Relaxed structures from a DFT study of these cases:
- a Si dangling bond (backed by two Si and one O) with added H near the interface of Al-doped HfO2/SiO2 on Si(001)
- a Si dangling bond (backed by two Si and one O) near the interface of Al-doped HfO2/SiO2 on Si(001)

They can include metastable forms and reference structures, such as a clean host or a free molecule. Learned potentials proposed many of the starting structures, and made any amorphous part.

A periodic cell (Al4H5Hf30O130Si122, charge +1), relaxed in HSE06:
291
Lattice="10.8885 0 0 0 10.8885 0 1.0586 -0.7859 38.2747" pbc="T T T"
O 0.188 5.37 -0.003
O 8.323 8.022 0.011
O 2.972 2.823 0.185
Si 9.407 9.197 0.277
Si 1.97 1.564 0.396
Si 9.957 4.259 0.46
Si 1.23 6.514 0.518
Si 6.449 0.762 0.555
Si 7.257 6.926 0.56
Si 4.808 9.931 0.648
Si 4.118 3.857 0.67
Si 0.231 2.615 1.655
Si 0.108 8.14 1.736
Si 8.304 10.77 1.676
Si 2.998 -0.029 1.786
Si 8.418 5.369 1.844
Si 2.888 5.454 1.826
Si 5.696 8.132 1.835
Si 5.648 2.578 1.857
Si 9.682 1.293 2.983
Si 1.562 9.479 3.048
Si 1.537 4.009 3.113
Si 7.023 3.996 3.134
Si 4.279 6.795 3.149
Si 9.723 6.776 3.199
Si 7.066 9.44 3.211
Si 4.273 1.287 3.252
Si 0.13 -0.073 4.361
Si 5.679 -0.073 4.544
Si 8.397 2.646 4.46
Si 2.942 2.731 4.503
Si 0.209 5.379 4.497
Si 5.654 5.39 4.469
Si 2.897 8.139 4.485
Si 8.383 8.093 4.581
Si 1.318 1.513 5.633
Si 9.714 4.036 5.849
Si 1.579 6.739 5.842
Si 7.045 1.307 5.854
Si 4.308 4.057 5.869
Si 7.009 6.712 5.888
Si 4.339 9.404 5.866
Si 9.76 9.482 5.861
H 2.147 0.446 6.46
Si 8.39 -0.057 7.202
Si 5.678 2.676 7.194
Si 2.951 5.41 7.208
Si 8.371 5.37 7.243
Si 0.217 8.093 7.196
Si 11.042 2.708 7.262
Si 5.669 8.062 7.256
Si 3.143 10.61 7.472
Si 9.725 1.274 8.588
Si 4.357 1.356 8.633
Si 1.604 4.047 8.562
Si 7.013 4.007 8.598
Si 4.289 6.725 8.611
Si 9.744 6.755 8.589
Si 1.529 9.389 8.645
Si 7.033 9.48 8.566
Si 8.366 2.627 9.938
Si 11.138 5.396 9.93
Si 8.374 8.131 9.938
Si 5.707 -0.053 9.965
Si 11.076 -0.078 9.955
Si 2.928 2.685 9.95
Si 5.656 5.369 9.954
Si 2.929 8.069 9.974
Si 9.764 3.995 11.217
Si 1.566 1.286 11.264
Si 4.304 4.02 11.33
Si 6.997 6.778 11.277
Si 4.294 9.472 11.257
Si 7.05 1.297 11.376
Si 1.576 6.744 11.361
Si 9.701 9.483 11.35
Si 8.43 5.398 12.509
Si 2.961 -0.041 12.595
Si 11.062 2.611 12.602
Si 5.6 8.124 12.646
Si 5.672 2.671 12.702
Si 2.976 5.398 12.698
Si 11.078 8.132 12.685
Si 8.364 -0.07 12.793
Si 1.559 3.985 13.892
Si 7.066 4.134 13.916
Si 4.302 1.28 14.024
Si 9.698 6.731 13.971
Si 1.591 9.518 13.968
Si 9.744 1.324 14.129
Si 4.31 6.757 14.112
Si 6.917 9.446 14.088
Si 10.897 5.124 15.195
Si 6.229 5.898 15.222
Si 7.889 7.621 15.164
Si 0.595 0.252 15.346
Si 2.754 2.518 15.251
Si 8.588 3.038 15.295
Si 3.038 8.316 15.359
Si 5.273 10.536 15.438
O 9.767 4.081 15.731
O 1.656 1.413 15.763
O 4.162 9.401 15.822
H 3.366 3.186 16.423
O 0.827 5.637 16.489
H 8.245 7.946 16.56
O 7.793 2.675 16.666
O 2.262 7.791 16.691
O 6.117 5.415 16.776
O 11.156 10.439 16.778
O 5.689 0.286 16.855
Si 1.18 6.864 17.466
O 9.695 1.416 17.804
O 10.696 7.633 17.804
Si 8.29 2.137 18.112
Si 10.5 0.076 18.153
O 4.027 5.139 18.231
Si 5.576 5.58 18.282
Si 5.995 0.108 18.448
O 7.208 1.141 18.712
O 6.517 9.499 18.701
O 9.514 9.803 18.666
O 1.778 6.302 18.843
O 5.71 7.089 18.809
O 8.274 7.57 18.958
Si 9.742 8.227 18.96
O 8.535 3.279 19.221
O 6.351 4.624 19.305
O 0.651 0.41 19.355
O 4.785 0.465 19.432
Si 2.914 5.295 19.386
Si 6.803 8.101 19.43
O 2.259 3.842 19.707
Si 7.56 4.099 20.213
O 10.433 8.072 20.403
O 3.581 5.906 20.723
O 8.479 5.312 20.798
Si 11.125 0.753 20.886
O 9.496 0.974 20.948
O 6.743 8.17 21.038
Si 2.234 3.1 21.143
O 6.818 0.202 21.312
O 0.925 2.142 21.338
Hf 4.828 0.719 21.41
O 3.546 2.25 21.439
O 6.912 3.245 21.437
Si 8.278 0.453 21.852
O 0.606 10.403 21.859
Si 9.073 5.681 22.244
O 1.878 7.9 22.19
Hf 10.858 8.574 22.225
O 3.817 10.177 22.208
O 2.068 4.285 22.265
O 10.625 5.437 22.526
Hf 2.958 6.326 22.526
Al 7.585 8.475 22.488
O 8.807 9.859 22.508
O 8.938 7.298 22.636
O 8.099 1.326 23.228
O 8.148 4.805 23.28
O 5.277 1.541 23.394
Hf 6.786 2.953 23.403
O 4.166 7.558 23.506
Al 0.82 4.45 23.571
Hf 2.881 9.343 23.66
O 6.924 8.883 24.069
O 0.761 8.777 24.238
O 5.133 3.828 24.338
O 1.87 5.769 24.276
O 10.379 3.759 24.599
Hf 8.515 -0.293 24.678
O 2.682 0.362 24.668
O 10.277 0.582 24.671
O 2.003 3.186 24.671
Hf 3.84 2.148 24.781
Hf 5.534 7.845 25.238
Hf 8.728 5.04 25.253
O 6.915 6.122 25.3
O 7.517 3.365 25.378
O 3.936 9.202 25.431
Hf 11.205 2.076 25.456
O 10.171 6.269 25.797
O 7.575 0.799 25.892
O 4.288 6.199 25.923
Hf 11.011 8.121 26.028
O 9.273 9.266 26.03
Hf 2.464 5.157 26.083
Hf 5.698 4.687 26.155
O 4.446 1.241 26.475
O 3.852 3.711 26.629
Hf 2.98 -0.261 26.72
O 1.609 1.436 26.857
O 1.522 6.745 27.015
O 6.253 8.438 27.018
O 1.429 9.283 27.12
Hf 8.064 2.207 27.198
O 10.078 2.193 27.184
O 0.952 4.232 27.154
O 8.661 4.6 27.354
O 6.249 3.199 27.594
O 6.096 5.803 27.919
O 10.014 7.653 27.883
Hf 10.405 5.622 28
Hf 8.723 9.244 28.042
O 3.816 9.043 28.233
Hf 4.426 2.338 28.338
O 7.939 0.319 28.351
Hf 0.978 2.568 28.507
O 3.086 0.724 28.619
Hf 5.6 7.638 28.733
Hf 2.024 7.938 28.66
O 3.602 6.574 29.027
O 2.771 3.355 29.118
O 10.211 9.982 29.075
Hf 7.091 4.661 29.202
O 7.632 8.214 29.334
O 7.945 2.775 29.437
O 5.416 0.891 29.508
O 10.82 4.046 29.482
O 11.652 6.534 29.609
O 5.207 3.85 29.833
O 8.911 5.724 29.773
Hf 3.845 -0.603 29.934
Hf 7.397 1.021 30.093
O 1.864 9.433 30.139
Hf 3.591 4.981 30.226
O 11.724 1.491 30.311
O 6.449 6.283 30.456
O 5.049 8.648 30.485
Al 8.08 7.064 30.733
Hf 10.954 -0.438 30.768
Hf 10.922 5.315 31.041
O 8.911 0.154 31.162
O 1.964 4.819 31.466
O 3.816 -0.101 31.825
O 6.559 0.28 31.847
O 4.04 6.107 31.824
Al 1.224 2.184 31.922
O 9.475 6.602 32.035
O 7.488 8.224 31.999
O 10.103 9.147 32.247
Hf 5.439 7.588 32.257
O 10.882 3.443 32.385
O 0.931 7.038 32.544
Si 5.151 -0.026 32.684
O 11.472 0.647 32.651
O 2.765 2.458 32.654
Hf 7.972 9.991 32.755
Si 10.381 7.679 32.902
O 7.298 3.438 33.166
O 6.283 6.031 33.225
Hf 2.549 5.999 33.253
O 5.674 9.442 33.257
O 3.523 7.97 33.372
O 5.113 1.346 33.517
O 4.707 3.895 33.548
O 9.173 1.411 33.629
Si 3.951 2.463 33.724
Si 6.2 4.541 33.761
Si 10.964 3.702 34.048
Si 10.699 0.929 34.052
Si 8.312 2.714 34.228
O 1.071 4.903 34.234
O 10.12 7.962 34.501
O 9.434 3.84 34.594
O 3.492 -0.47 34.69
O 7.614 -0.475 34.689
O 11.422 2.241 34.67
Si 3.219 8.829 34.721
O 10.682 -0.365 34.997
O 3.476 5.834 35.015
O 1.64 8.609 35.012
O 3.512 2.096 35.257
O 6.608 4.576 35.314
O 7.499 2.048 35.445
Si 11.025 8.987 35.429
Si 7.08 0.52 35.841
Si 3.894 0.623 35.845
O 4.06 8.196 35.945
O 5.477 0.461 36.174
Si 3.906 6.622 36.326
Si 6.373 4.946 36.835
O 5.292 6.126 36.986
O 10.857 8.883 37.028
O 2.93 0.254 37.116
O 7.841 0.228 37.246
H 10.359 2.93 37.522
O 7.749 5.434 37.493
O 2.797 6.527 37.49
H 5.566 8.816 37.517
O 5.875 3.625 37.6

A periodic cell (Al4H5Hf30O130Si122, charge +1), relaxed in HSE06:
291
Lattice="10.8885 0 0 0 10.8885 0 1.0586 -0.7859 38.2747" pbc="T T T"
O 0.198 5.346 -0.002
O 8.33 8.014 0.004
O 2.986 2.803 0.173
Si 9.418 9.185 0.277
Si 1.982 1.546 0.395
Si 9.967 4.237 0.464
Si 1.24 6.488 0.524
Si 6.474 0.755 0.564
Si 7.268 6.913 0.552
Si 4.827 9.926 0.647
Si 4.125 3.844 0.664
Si 0.242 2.591 1.656
Si 0.118 8.124 1.73
Si 8.335 10.764 1.688
Si 2.891 5.421 1.838
Si 8.426 5.356 1.838
Si 5.707 8.117 1.824
Si 3.014 10.847 1.787
Si 5.658 2.571 1.853
Si 9.729 1.266 3.018
Si 1.567 9.465 3.041
Si 1.554 3.959 3.123
Si 7.035 3.983 3.132
Si 4.293 6.775 3.136
Si 9.732 6.762 3.191
Si 7.078 9.426 3.198
Si 4.278 1.291 3.253
Si 0.21 -0.067 4.411
Si 5.687 -0.086 4.521
Si 8.411 2.63 4.456
Si 2.911 2.669 4.542
Si 0.21 5.341 4.468
Si 5.66 5.376 4.463
Si 2.916 8.13 4.459
Si 8.388 8.082 4.572
Si 1.525 1.294 5.84
Si 7.045 1.297 5.843
Si 4.306 4.031 5.843
Si 9.73 4.012 5.847
Si 1.596 6.698 5.786
Si 4.293 9.452 5.849
Si 9.773 9.48 5.834
Si 6.997 6.721 5.878
Si 0.199 8.026 7.122
Si 8.392 -0.071 7.192
Si 2.959 -0.01 7.178
Si 0.204 2.671 7.216
Si 5.669 2.667 7.186
Si 2.955 5.392 7.187
Si 8.369 5.368 7.225
Si 5.637 8.094 7.224
Si 1.762 9.248 8.347
Si 9.67 1.35 8.549
Si 1.585 4.049 8.542
Si 7.01 9.489 8.548
Si 4.313 1.33 8.578
Si 6.99 4.024 8.577
Si 4.299 6.718 8.579
Si 9.736 6.752 8.582
H 0.606 9.9 9.228
Si 5.678 -0.033 9.928
Si 2.938 2.705 9.91
Si 8.322 2.665 9.937
Si 5.648 5.378 9.941
Si 11.126 5.397 9.915
Si 8.351 8.142 9.916
Si 2.955 8.063 9.952
Si 10.854 0.141 10.151
Si 9.745 4.011 11.209
Si 4.29 9.492 11.237
Si 1.601 1.336 11.281
Si 4.283 4.041 11.318
Si 1.546 6.773 11.327
Si 6.984 6.788 11.269
Si 7.006 1.314 11.359
Si 9.606 9.484 11.406
Si 8.414 5.411 12.508
Si 2.953 -0.045 12.598
Si 11.036 2.63 12.604
Si 5.58 8.136 12.636
Si 5.643 2.691 12.694
Si 2.949 5.429 12.676
Si 11.058 8.152 12.68
Si 8.292 -0.039 12.821
Si 1.54 4.012 13.881
Si 7.044 4.146 13.912
Si 4.283 1.296 14.022
Si 9.677 6.748 13.968
Si 1.567 9.531 13.967
Si 9.716 1.337 14.13
Si 4.288 6.773 14.104
Si 6.87 9.454 14.103
Si 2.73 2.538 15.239
Si 10.876 5.14 15.192
Si 6.207 5.909 15.218
Si 7.866 7.635 15.164
Si 0.571 0.267 15.342
Si 8.564 3.054 15.296
Si 3.012 8.326 15.359
Si 5.237 10.55 15.448
O 1.624 1.439 15.745
O 9.742 4.1 15.724
O 4.116 9.425 15.83
H 3.34 3.202 16.414
O 0.809 5.64 16.488
H 8.224 7.956 16.561
O 7.777 2.686 16.668
O 2.24 7.792 16.687
O 6.096 5.426 16.77
O 11.147 10.451 16.774
O 5.662 0.299 16.862
Si 1.162 6.865 17.469
O 9.682 1.423 17.797
O 10.679 7.635 17.802
Si 8.277 2.142 18.112
Si 10.487 0.084 18.152
O 4.013 5.141 18.23
Si 5.561 5.585 18.281
Si 5.978 0.115 18.453
O 7.198 1.141 18.708
O 6.495 9.503 18.697
O 9.501 9.809 18.658
O 1.763 6.302 18.842
O 5.696 7.092 18.811
O 8.258 7.578 18.954
Si 9.727 8.233 18.96
O 8.524 3.281 19.223
O 6.343 4.626 19.296
O 0.638 0.416 19.352
O 4.772 0.475 19.438
Si 2.901 5.296 19.387
Si 6.787 8.107 19.431
O 2.247 3.842 19.706
Si 7.548 4.103 20.213
O 10.419 8.079 20.401
O 3.569 5.908 20.721
O 8.466 5.318 20.797
Si 11.113 0.756 20.886
O 9.484 0.975 20.945
O 6.732 8.176 21.038
Si 2.223 3.101 21.145
O 6.808 0.205 21.31
O 0.912 2.145 21.337
Hf 4.819 0.723 21.419
O 3.534 2.251 21.442
O 6.898 3.25 21.436
Si 8.268 0.455 21.852
O 11.485 10.405 21.855
Si 9.063 5.683 22.243
O 1.868 7.902 22.186
Hf 10.849 8.576 22.225
O 3.807 10.177 22.209
O 2.057 4.288 22.265
O 10.616 5.441 22.523
Hf 2.948 6.329 22.527
Al 7.575 8.478 22.488
O 8.798 9.861 22.508
O 8.928 7.301 22.634
O 8.09 1.328 23.227
O 8.141 4.806 23.279
O 5.27 1.543 23.395
Hf 6.779 2.956 23.405
O 4.156 7.559 23.505
Al 0.81 4.455 23.571
Hf 2.873 9.346 23.664
O 6.915 8.884 24.07
O 0.753 8.78 24.236
O 5.126 3.83 24.337
O 1.861 5.773 24.275
O 10.371 3.76 24.597
Hf 8.512 -0.291 24.68
O 2.677 0.363 24.669
O 10.271 0.588 24.67
O 1.998 3.19 24.673
Hf 3.833 2.15 24.787
Hf 5.527 7.845 25.239
Hf 8.722 5.041 25.254
O 6.909 6.122 25.299
O 7.511 3.366 25.377
O 3.93 9.202 25.431
Hf 11.2 2.08 25.459
O 10.166 6.27 25.793
O 7.571 0.799 25.893
O 4.282 6.198 25.922
Hf 11.007 8.119 26.028
O 9.271 9.268 26.03
Hf 2.458 5.154 26.081
Hf 5.693 4.686 26.156
O 4.443 1.239 26.477
O 3.847 3.708 26.626
Hf 2.976 -0.261 26.724
O 1.606 1.436 26.856
O 1.517 6.742 27.015
O 6.246 8.436 27.017
O 1.426 9.281 27.119
Hf 8.06 2.206 27.2
O 10.074 2.191 27.186
O 0.947 4.229 27.151
O 8.657 4.599 27.352
O 6.245 3.198 27.594
O 6.092 5.801 27.918
O 10.011 7.651 27.881
Hf 10.403 5.62 28.002
Hf 8.723 9.245 28.043
O 3.813 9.043 28.233
Hf 4.425 2.336 28.341
O 7.937 0.319 28.352
Hf 0.977 2.566 28.51
O 3.082 0.723 28.622
Hf 5.598 7.636 28.734
Hf 2.022 7.936 28.661
O 3.6 6.574 29.027
O 2.77 3.355 29.115
O 10.212 9.981 29.074
Hf 7.089 4.66 29.201
O 7.631 8.213 29.333
O 7.942 2.774 29.436
O 5.414 0.889 29.509
O 10.819 4.045 29.481
O 11.649 6.532 29.608
O 5.205 3.848 29.832
O 8.909 5.722 29.77
Hf 3.843 -0.606 29.937
Hf 7.396 1.019 30.096
O 1.863 9.43 30.139
Hf 3.59 4.981 30.226
O 11.724 1.489 30.312
O 6.448 6.282 30.453
O 5.048 8.645 30.486
Al 8.08 7.062 30.732
Hf 10.952 -0.44 30.771
Hf 10.924 5.313 31.044
O 8.91 0.152 31.161
O 1.966 4.816 31.465
O 3.817 -0.107 31.828
O 6.558 0.276 31.847
O 4.04 6.104 31.823
Al 1.224 2.18 31.925
O 9.477 6.599 32.033
O 7.489 8.219 31.998
O 10.103 9.143 32.245
Hf 5.441 7.583 32.259
O 10.883 3.441 32.384
O 0.932 7.033 32.542
Si 5.151 -0.03 32.687
O 11.472 0.642 32.651
O 2.766 2.454 32.656
Hf 7.97 9.988 32.757
Si 10.383 7.676 32.902
O 7.298 3.429 33.163
O 6.285 6.024 33.22
Hf 2.552 5.995 33.257
O 5.68 9.438 33.257
O 3.529 7.965 33.375
O 5.116 1.344 33.514
O 4.707 3.891 33.548
O 9.174 1.407 33.627
Si 3.952 2.459 33.727
Si 6.202 4.533 33.758
Si 10.964 3.699 34.048
Si 10.7 0.924 34.053
Si 8.312 2.709 34.228
O 1.072 4.9 34.233
O 10.121 7.958 34.5
O 9.434 3.836 34.592
O 3.503 -0.476 34.688
O 7.62 -0.481 34.691
O 11.424 2.237 34.668
Si 3.222 8.825 34.724
O 10.683 -0.369 34.997
O 3.48 5.83 35.015
O 1.64 8.607 35.003
O 3.516 2.088 35.259
O 6.615 4.567 35.309
O 7.505 2.041 35.447
Si 11.028 8.983 35.429
Si 7.089 0.513 35.847
Si 3.901 0.615 35.847
O 4.054 8.191 35.953
O 5.485 0.454 36.174
Si 3.913 6.614 36.329
Si 6.382 4.94 36.831
O 5.31 6.129 36.972
O 10.865 8.876 37.027
O 2.935 0.238 37.113
O 7.853 0.22 37.25
H 10.366 2.908 37.525
O 7.763 5.419 37.484
O 2.814 6.501 37.498
H 5.593 8.818 37.512
O 5.872 3.625 37.593

A periodic cell (Al4H5Hf30O130Si122, net moment 1 μB), relaxed in HSE06:
291
Lattice="10.8885 0 0 0 10.8885 0 1.0586 -0.7859 38.2747" pbc="T T T"
O 8.32 8.021 -0.003
O 2.974 2.817 0.153
Si 9.397 9.199 0.29
Si 1.962 1.57 0.406
Si 9.954 4.269 0.47
Si 1.22 6.527 0.522
Si 6.433 0.764 0.569
Si 7.253 6.934 0.569
Si 4.105 3.858 0.671
Si 4.795 9.934 0.663
Si 0.226 2.624 1.661
Si 0.101 8.149 1.747
Si 8.295 10.78 1.676
Si 2.988 -0.022 1.801
Si 2.88 5.465 1.817
Si 5.695 8.137 1.847
Si 5.633 2.582 1.866
Si 8.411 5.374 1.853
Si 9.683 1.287 2.984
Si 1.542 4.019 3.109
Si 7.018 3.994 3.142
Si 1.554 9.486 3.066
Si 4.277 6.79 3.153
Si 9.719 6.779 3.208
Si 7.069 9.445 3.219
Si 4.261 1.296 3.272
Si 0.126 -0.056 4.37
Si 5.673 -0.075 4.547
Si 8.4 2.643 4.46
Si 2.91 2.737 4.503
Si 0.208 5.378 4.497
Si 5.649 5.384 4.478
Si 2.904 8.142 4.487
Si 8.381 8.094 4.59
Si 1.277 1.54 5.627
Si 9.709 4.039 5.849
Si 1.581 6.741 5.841
Si 7.043 1.306 5.854
Si 4.3 4.042 5.868
Si 7.006 6.709 5.896
Si 4.345 9.398 5.872
Si 9.765 9.483 5.86
H 2.21 0.577 6.531
Si 8.394 -0.058 7.201
Si 5.672 2.666 7.197
Si 11.027 2.72 7.244
Si 2.952 5.404 7.205
Si 8.37 5.373 7.233
Si 0.226 8.099 7.196
Si 5.666 8.063 7.248
Si 3.193 10.574 7.484
Si 4.381 1.321 8.64
Si 9.733 1.278 8.579
Si 1.603 4.034 8.552
Si 7.016 4.003 8.589
Si 4.29 6.726 8.605
Si 9.753 6.751 8.58
Si 1.556 9.385 8.636
Si 7.033 9.476 8.562
Si 11.087 -0.085 9.933
Si 8.369 2.622 9.93
Si 2.942 2.67 9.928
Si 5.658 5.363 9.942
Si 11.148 5.391 9.922
Si 8.383 8.127 9.927
Si 5.727 -0.053 9.974
Si 2.926 8.062 9.971
Si 1.575 1.279 11.247
Si 9.772 3.988 11.205
Si 4.303 9.463 11.246
Si 4.312 4.005 11.317
Si 7.004 6.771 11.264
Si 9.716 9.477 11.337
Si 7.072 1.285 11.382
Si 1.591 6.728 11.36
Si 8.437 5.389 12.498
Si 2.969 -0.051 12.583
Si 11.074 2.603 12.59
Si 5.608 8.117 12.637
Si 5.683 2.66 12.692
Si 2.985 5.378 12.694
Si 11.09 8.122 12.675
Si 8.388 -0.079 12.791
Si 1.568 3.969 13.892
Si 7.074 4.125 13.908
Si 4.31 1.27 14.012
Si 9.707 6.722 13.959
Si 1.599 9.51 13.961
Si 9.763 1.316 14.126
Si 4.319 6.745 14.102
Si 6.93 9.438 14.079
Si 2.764 2.502 15.247
Si 10.902 5.114 15.185
Si 6.239 5.891 15.212
Si 7.899 7.612 15.155
Si 0.611 0.244 15.342
Si 8.599 3.031 15.283
Si 3.05 8.309 15.347
Si 5.281 10.524 15.422
O 9.772 4.076 15.737
O 1.679 1.392 15.782
O 4.172 9.39 15.828
H 3.381 3.167 16.419
O 0.82 5.633 16.492
H 8.253 7.933 16.554
O 7.804 2.667 16.663
O 2.273 7.784 16.688
O 6.129 5.414 16.777
O 11.16 10.433 16.781
O 5.697 0.275 16.851
Si 1.187 6.863 17.454
O 9.707 1.419 17.826
O 10.708 7.638 17.81
Si 8.295 2.134 18.106
Si 10.511 0.075 18.152
O 4.033 5.14 18.235
Si 5.584 5.579 18.274
Si 6.002 0.105 18.435
O 7.212 1.138 18.713
O 6.521 9.498 18.714
O 9.524 9.807 18.682
O 1.778 6.301 18.84
O 5.719 7.083 18.82
O 8.283 7.571 18.974
Si 9.751 8.229 18.96
O 8.534 3.273 19.225
O 6.346 4.62 19.31
O 0.662 0.406 19.36
O 4.795 0.463 19.431
Si 2.916 5.299 19.38
Si 6.809 8.099 19.434
O 2.266 3.843 19.711
Si 7.558 4.095 20.21
O 10.44 8.071 20.41
O 3.576 5.91 20.724
O 8.477 5.308 20.802
Si 11.133 0.752 20.886
O 9.505 0.976 20.958
O 6.744 8.169 21.045
Si 2.241 3.1 21.144
O 6.823 0.203 21.321
O 0.934 2.141 21.344
Hf 4.834 0.718 21.401
O 3.554 2.252 21.445
O 6.911 3.243 21.441
Si 8.285 0.454 21.855
O 0.613 10.405 21.866
Si 9.074 5.678 22.244
O 1.881 7.902 22.197
Hf 10.859 8.577 22.224
O 3.821 10.179 22.21
O 2.073 4.285 22.27
O 10.625 5.43 22.528
Hf 2.959 6.324 22.525
Al 7.588 8.474 22.49
O 8.812 9.858 22.514
O 8.941 7.295 22.641
O 8.104 1.326 23.233
O 8.149 4.804 23.284
O 5.28 1.539 23.399
Hf 6.786 2.95 23.403
O 4.168 7.558 23.508
Al 0.822 4.447 23.572
Hf 2.882 9.343 23.657
O 6.927 8.883 24.073
O 0.762 8.777 24.243
O 5.132 3.828 24.338
O 1.869 5.768 24.279
O 10.378 3.758 24.602
Hf 8.514 -0.293 24.68
O 2.68 0.362 24.67
O 10.277 0.582 24.678
O 2.002 3.184 24.672
Hf 3.84 2.146 24.778
Hf 5.533 7.845 25.239
Hf 8.728 5.038 25.254
O 6.914 6.121 25.301
O 7.516 3.365 25.38
O 3.937 9.204 25.431
Hf 11.204 2.076 25.46
O 10.168 6.271 25.797
O 7.573 0.798 25.895
O 4.287 6.2 25.924
Hf 11.01 8.121 26.029
O 9.272 9.268 26.033
Hf 2.462 5.158 26.085
Hf 5.697 4.686 26.155
O 4.444 1.242 26.474
O 3.851 3.712 26.63
Hf 2.978 -0.261 26.722
O 1.607 1.437 26.861
O 1.521 6.747 27.016
O 6.251 8.436 27.02
O 1.427 9.284 27.123
Hf 8.061 2.206 27.201
O 10.075 2.194 27.188
O 0.949 4.234 27.153
O 8.658 4.6 27.355
O 6.246 3.197 27.594
O 6.093 5.802 27.918
O 10.008 7.652 27.884
Hf 10.402 5.623 28.005
Hf 8.721 9.245 28.046
O 3.814 9.043 28.232
Hf 4.424 2.339 28.339
O 7.936 0.321 28.354
Hf 0.975 2.572 28.512
O 3.086 0.722 28.619
Hf 5.598 7.636 28.737
Hf 2.022 7.938 28.663
O 3.599 6.573 29.027
O 2.77 3.355 29.117
O 10.21 9.983 29.075
Hf 7.09 4.662 29.203
O 7.629 8.215 29.337
O 7.943 2.776 29.438
O 5.414 0.891 29.507
O 10.819 4.051 29.482
O 11.647 6.537 29.608
O 5.205 3.848 29.832
O 8.906 5.726 29.773
Hf 3.844 -0.604 29.937
Hf 7.395 1.023 30.099
O 1.862 9.434 30.139
Hf 3.591 4.983 30.231
O 11.72 1.494 30.311
O 6.446 6.282 30.451
O 5.046 8.648 30.485
Al 8.074 7.065 30.74
Hf 10.947 -0.437 30.774
Hf 10.921 5.321 31.05
O 8.908 0.158 31.161
O 1.962 4.822 31.461
O 3.813 -0.1 31.825
O 6.553 0.28 31.847
O 4.034 6.115 31.821
Al 1.215 2.187 31.927
O 9.467 6.603 32.036
O 7.479 8.226 32.002
O 10.097 9.146 32.239
Hf 5.43 7.594 32.269
O 10.874 3.45 32.378
O 0.92 7.037 32.533
O 11.46 0.649 32.648
O 2.759 2.462 32.649
Si 5.143 -0.018 32.69
Hf 7.963 9.995 32.764
Si 10.374 7.681 32.904
O 7.286 3.445 33.165
O 6.272 6.035 33.224
Hf 2.545 6.007 33.258
O 5.671 9.449 33.26
O 3.516 7.981 33.365
O 5.109 1.363 33.502
O 4.694 3.904 33.548
O 9.164 1.419 33.623
Si 3.942 2.47 33.726
Si 6.19 4.546 33.77
Si 10.953 3.708 34.045
Si 10.686 0.931 34.052
Si 8.299 2.719 34.229
O 1.059 4.91 34.222
O 10.11 7.965 34.497
O 9.424 3.845 34.586
O 3.485 -0.46 34.682
O 7.608 -0.467 34.687
O 11.415 2.245 34.659
Si 3.208 8.84 34.72
O 10.666 -0.365 34.989
O 3.467 5.848 35.007
O 1.625 8.617 34.989
O 3.5 2.097 35.252
O 6.604 4.581 35.316
O 7.49 2.048 35.441
Si 11.015 8.989 35.437
Si 7.072 0.522 35.851
Si 3.879 0.626 35.856
O 4.048 8.202 35.936
O 5.466 0.464 36.155
Si 3.891 6.63 36.331
Si 6.366 4.95 36.846
O 5.28 6.129 36.971
O 10.853 8.883 37.028
O 2.915 0.251 37.116
O 7.827 0.227 37.249
H 10.356 2.943 37.527
O 7.74 5.446 37.493
O 2.773 6.535 37.475
H 5.559 8.816 37.53
O 5.866 3.626 37.594
O 1.238 4.596 38.267
